Calculated properties

DD-RSH-CAM gives a Sb-for-W substitution in 2H-tungsten diselenide (remark: this method missed its lab check) a transition level ε(0/-) measured from the VBM of 0.55 eV and a transition level ε(0/-) measured down from the CBM of 0.96 eV. hybrid DFT (HSE06) gives a Cu-for-Hf substitution in monoclinic hafnium oxide (remark: less sure for a partly filled d or f shell; a charge may not be stable; the carriers may be the host's own; the host's gap may be too narrow; this method missed its lab check) a transition level ε(3+/2+) measured from the VBM of 0.44 eV and a transition level ε(3+/2+) measured down from the CBM of 5.25 eV. DD-RSH-CAM predicts that an Ir-for-Zr substitution in m-zirconia (remark: spin-orbit coupling matters here, and is left out; less sure for a partly filled d or f shell) has a transition level ε(-/3-) measured from the VBM of 4.90 eV and a transition level ε(-/3-) measured down from the CBM of 1.39 eV. dielectric-dependent range-separated hybrid r2SCAN predicts that Cl_S defect in a free-standing 1T-HfS₂ monolayer (remark: a shallow level, mostly set by the cell's size; depends on the cell's size; such values missed their lab check) has a transition level ε(+/0) measured from the VBM of 2.38 eV, a transition level ε(+/0) measured down from the CBM of 0.68 eV and a position of the +1/0 defect transition level relative to E_vac of -5.12 eV.